First-principles data

gas-phase dissociation MoCpH(CO)2 → MoH(CO)2 + Cp | B2GP-PLYP-D3(BJ)//ωB97X-D3(BJ) (remark: not checked against measurements; a ground state's spin is unsure) | bond dissociation energy at 0 K: 4.55 eV